YV2Ru3 (P4/mmm) (on the lattice of YNb2Ru3) was studied in PBEsol, where its calculated band gap equals 0.00 eV.
CuAl2NSe2 (I-4m2) was studied in r2SCAN, where its calculated band gap equals 0.00 eV.
Within r2SCAN, Cd3Hg2Se2Te3 (Cm, monoclinic) (under biaxial strain of +1.6% in the (001) plane) is found to have a calculated band gap of 0.00 eV.
NbIr2 (Cmcm, orthorhombic) (in the unit cell of CrIr2) was studied in r2SCAN, where its calculated band gap equals 0.00 eV.
RbKCl2F12 (R-3, rhombohedral) (under biaxial strain of +2% in the (11-20) plane) was studied in M06-2X, where its calculated band gap equals 7.48 eV.
Within HSE06, CdHgZn6Te8 (Cm) (+3% uniaxial strain along [010], other dimensions held) is found to have a calculated band gap of 1.39 eV.
Y4HfAu5 (P4/mmm) (on the lattice of Y4HfRh5) was studied in PBEsol, where its calculated band gap equals 0.00 eV.
PdCo4 (I4/m, tetragonal) was studied in PBEsol+DMFT, where its calculated band gap equals 0.00 eV.